First-principles data

- TiSi2 (Cmcm), C49 structure, axes a < c < b, in shear on (001) along [100], other stresses relaxed: r2SCAN (remark: past the first instability in r2SCAN) minimum phonon frequency over q-points commensurate with a small supercell at a shear strain of 17.5% (excluding acoustic modes at Γ, imaginary given as negative) -0.99 THz
- reaction Cu(hfac)(cod)(g) + 11/6 [AlH(CH3)2]3(g) → CuAl2(s) + AlH2(hfac)(g) + 5/2 Al(CH3)3(g) + cod(g) + 7/2 CH4(g), cod: 1,5-cyclooctadiene, hfac: hexafluoroacetylacetonate: RPBE//rev-vdW-DF2 (remark: this method missed its lab check, putting depositions too far uphill) electronic contribution to the reaction energy -2.38 eV, reaction free energy at 200 °C with each gas at 1 bar -5.65 eV, reaction free energy at 300 °C with each gas at 1 bar -6.33 eV, reaction free energy at 400 °C with each gas at 1 bar -6.98 eV
- reaction CH3* → CH2* + H* on Si-terminated IrSi(011) (axes b < a < c) precovered with 8.9 CH3 per nm², 1.57 nm² cell: harmonic transition-state theory on optB88-vdW//rev-vdW-DF2 (remark: the same calculation in rev-vdW-DF2 missed its lab check on clean surfaces' barriers; the layer has a lower arrangement that the search missed) log10 of the forward rate coefficient in s⁻¹ at 200 °C 8.0, log10 of the forward rate coefficient in s⁻¹ at 300 °C 8.9, log10 of the forward rate coefficient in s⁻¹ at 400 °C 9.5, log10 of the reverse rate constant in s⁻¹ at 300 °C, per site at unit coverages 4.3
- initially bare Ru(10-10), after adsorbing 2.2 F per nm², 0.92 nm² cell: r2SCAN+rVV10 (remark: from a provisional projection; not fully relaxed; r2SCAN+rVV10's magnetism here may be an artefact) F-Ru ICOHP (avg.), added F attached to 2 Ru -2.13 eV, mean ICOBI per F–Ru bond, added F with 2 Ru neighbors 0.25
- diamond cubic Si (Fd-3m, No. 227), substitutional S next to interstitial Ni, charge +2, atom: Ni with 1 S at 2.16 Å and 5 Si at 2.26 to 2.57 Å, part of the defect: HSE06 ΔSCF on r2SCAN geometries (remark: such values missed their lab check, which had only other elements; one k-point can split like atoms by about 0.3 eV) Ni 2p binding energy minus that of interstitial nickel in charge state 0 1.11 eV
- a single Os adatom on Rh(110): transition-state theory on PBEsol (remark: the same calculation in r2SCAN+rVV10 missed its lab check on barriers; functionals disagree on its spin) rate constant k_hop(25 °C) per path, second easiest direction 8.1e-26 s⁻¹, rate constant k_hop(100 °C) per path, second easiest direction 2.5e-18 s⁻¹, rate constant k_hop(250 °C) per path, second easiest direction 8.7e-10 s⁻¹, rate constant k_hop(400 °C) per path, second easiest direction 4.7e-05 s⁻¹
- water-solvated HfF3-NH2, before any attack on the bond shown by the dash: B3LYP-D4/C-PCM Hf–N distance to the leaving group 2.023 Å
- product complex for the gas-phase ligand-exchange reaction ReF6 + Al(C2H5)3 → Re(C2H5)F5 + Al(C2H5)2F, doublet: r2SCAN-D4//ωB97X-D3(BJ) (remark: not checked against measurements; strong spin-orbit coupling is left out) H_rel (298 K, separated reactants as zero) -220.8 kJ mol⁻¹
- interstitial O in amorphous In-Ga oxide (In:Ga = 1:2), mean over 6 sites with 1 In + 2 Ga around the defect's anion: HSE06 (remark: a learned potential made the glass; not checked against measurements; it may sooner change its charge at some sites; a lower hop is often missed) lowest single-hop barrier (charge -2, the spare oxide ion moves on) 1.23 eV
- amorphous multicomponent oxide with In, Ga and Zn cations in a mole ratio of 1:1:4, O atom (neighbours Zn at 1.97 Å (which has 4 O), Zn at 2.00 Å (4 O), Zn at 2.05 Å (4 O), Zn at 2.16 Å (3 O); 2.59 Å from the defect) at an O vacancy with one H 2.1 Å away (charge -1; as H on metal; the missing O was bonded to 1 Ga and 2 Zn; the metals nearest to the vacant site are Ga at 1.5 Å, Zn at 1.6 Å, Zn at 1.9 Å, Ga at 3.3 Å and Zn at 3.4 Å): HSE06 ΔSCF on r2SCAN geometries (remark: not checked against measurements; a learned potential made the glass; it may ionize in a larger cell; metals trap two of the electrons, and in HSE06 such forms are almost never as stable as charge +1; without the cell's charged background, about 0.2 eV higher per unit of positive charge) oxygen 1s core-level binding energy minus its mean value in the film without defects -0.57 eV
- α-cristobalite SiO2(101) with 4.9 Q³ silanols/nm², Zn atom (in CH2Zn; bonded to C, and to O of the surface) of the adsorbed product of the step O-ZnMe* + H → O-Zn(CH2)* + H2 (earlier: ZnMe2 binds at O-H and loses Me as CH4), coverage 0.61 per nm²: r2SCAN+rVV10 (remark: the product may have lower forms) Zn-C bond distance 1.87 Å, length of the Zn-O bond to the substrate 1.82 Å, vertical offset Δz from the highest non-H atom of the pre-adsorption surface 0.9 Å
- amorphous Ga-Zn mixed oxide with a molar Ga-to-Zn ratio of 1:5, O atom (bonded to 3 Zn at 1.88 to 1.90 Å), defect-free, quenched sample 5: r2SCAN with semicore states (remark: such values missed their lab check; a learned potential made the glass) electric quadrupole coupling constant C_Q of the O-17 nucleus 3.80 MHz
- β-Si3N4 (P63/m, No. 176), substitutional Hg on the Si site, charge -1, spin 1/2, about Cs symmetry: r2SCAN on HSE06 geometries integrated spin density summed over all Hg sites 0.15 electrons, integrated spin density summed over all N sites 0.83 electrons, integrated spin density summed over all Si sites 0.02 electrons
- melt-quenched amorphous InGaZnO4 (quench rate 3 K/ps), O atom (bonded to 1 In and 2 Ga; 3.35 Å from the defect) at interstitial H (charge +1; as a hydroxyl; nearest metals In at 2.6 Å, In at 2.6 Å, In at 2.6 Å, Zn at 2.7 Å and Zn at 3.0 Å): LAK on r2SCAN geometries (remark: such values missed their lab check; a learned potential made the glass) electric quadrupole coupling constant C_Q of the O-17 nucleus 4.96 MHz
- 4H-SiC, interstitial Mo, 4H polytype, charge +1, spin 1/2, about C3v symmetry, nucleus: C with 4 Si at 1.83 to 2.06 Å and 1 Mo at 2.19 Å, 2.19 Å from the atom with the most spin, mean of 3 alike: r2SCAN on HSE06 geometries (remark: in a test radical the isotropic part was over 25% off the all-electron value) ¹³C isotropic hyperfine parameter a_iso 5.42 MHz, b(¹³C) (where A∥ = a + 2b) 5.63 MHz
- a 4-atom Al cluster on bare rutile TiO2(110), lowest heaped or upright form: r2SCAN+rVV10 (remark: the lowest form lies wholly beneath the top layer; depends on the slab's thickness) d_min(Al-Al) in the cluster 2.53 Å, d_min to surface O 1.80 Å, Σq_Bader over the cluster atoms 4.77 e, Hirshfeld net spin population N↑ − N↓ of the cluster 0.5 μB, cluster/support interaction energy with the isolated cluster kept at its adsorbed geometry (positive for attraction) 9.80 eV
- W_6 on clean monoclinic WO3(001), lowest form found, unreacted with the surface: HSE06+D3(BJ)//r2SCAN+rVV10 (remark: the same calculation in r2SCAN+rVV10 missed its lab check; may include a change of the surface itself; an atom lies within the surface; includes the cost of raising sunken adatoms to the surface; rests on an intact structure that is metastable against reacting with the surface) energy released per atom when isolated adatoms aggregate into the cluster (positive if exothermic) -0.06 eV
- Ge dangling bond (backed by three O) with added O near the interface of GeO2 on Ge(001), 3.6 Å into the amorphous GeO2 from interface 2: TASK (remark: one site in one model; a lower structure may be missing; the passivant also bonds to other atoms; its rebonding leaves an atom further out short of a bond; the same calculation in HSE06 missed its lab check) (0/-1) charge transition level above the Ge VBM 0.40 eV
- amorphous multicomponent oxide with In, Ga and Zn cations in a mole ratio of 1:2:1, O atom (bonded to 1 In, 1 Ga and 1 Zn; 3.52 Å from the defect) at interstitial H (charge +1; as a hydroxyl; nearest metals Ga at 2.4 Å, Ga at 2.5 Å, In at 2.6 Å, Ga at 2.7 Å and In at 3.0 Å): LAK on r2SCAN geometries (remark: such values missed their lab check; a learned potential made the glass) electric quadrupole coupling constant C_Q of the O-17 nucleus 5.01 MHz
- reaction Al(CH3CH(CH2)CH3)2(MeCp)* → Al(CH3CH(CH2)CH3)(MeCp)* + CH3CH(CH2)CH3* on Al-terminated D023-ZrAl3(110): optB88-vdW//rev-vdW-DF2 (remark: this method puts whole depositions too far uphill) ΔrE for separately adsorbed species -0.52 eV
- wurtzite GaN (P63mc, No. 186), substitutional Li on the Ga site next to substitutional Zn on the Ga site, net spin 2 μB at charge +1 and 1 μB at charge 0: HISS (remark: such barriers missed their lab check, and real ones can be far lower) classical thermal barrier for electron capture from the 1D configuration-coordinate model, starting charge state +1 0.95 eV, Marcus activation energy for electron capture by the defect in charge state +1 0.92 eV, classical hole-capture energy barrier from the crossing of the configuration-coordinate curves, initial charge 0 0.00 eV, Marcus barrier for hole capture in charge state 0 0.01 eV
- the aqueous cleavage of the Si-N bond of Si(OSiH3)3-NHSiH3 (a cluster model of silicon oxynitride) by HO2⁻ (keeping its O-O bond), 3 further explicit waters, etchant at 1 mol/L, associative path: LC-ωPBE-D3(BJ)/SMD//B3LYP-D4 (remark: this method missed its lab check) activation free energy from the separated reactants to the first transition state (Si–O bond formation) at 25 °C 33.7 kJ mol⁻¹, G_rel of the 1st intermediate (adduct, T = 25 °C, referenced to separated reactants) 5.4 kJ mol⁻¹, relative free energy at 25 °C of the adduct formed as the second intermediate, with the sum of the isolated reactants set to zero 29.6 kJ mol⁻¹, product-complex free energy at 25 °C, referenced to the free reactants -8.1 kJ mol⁻¹
- reaction HI* → H* + I* on Ir(111) precovered with 1.9 (Cp) per nm², 1.61 nm² cell: optB88-vdW//rev-vdW-DF2 (remark: the same calculation in rev-vdW-DF2 missed its lab check on clean surfaces' barriers; the layer has a lower arrangement that the search missed; counts from the reactant's rearranged layer; the top may be too high, as its layer is in a higher form than the reactant's; any barrier to entering the layer is left out; the saddle is mainly another motion than the bond's breaking) Ea,app (from the gas-phase reactant) -0.29 eV
- ordered Hf0.5Zr0.5O2 (Pc, No. 7), substitutional Al on the Hf site next to substitutional W on the Hf site, polar orthorhombic phase, Hf and Zr in alternate (001) planes, charge 0, spin 1/2, about C1 symmetry, nucleus: Al with 6 O at 1.89 to 2.13 Å, part of the defect, 3.76 Å from the atom with the most spin: DD-PBE0 on HSE06 geometries (remark: the isotropic part lacks core polarization) ²⁷Al Fermi contact coupling A_iso -0.28 MHz, axial part b of the aluminum-27 hyperfine interaction (A∥ = A_iso + 2b) 0.37 MHz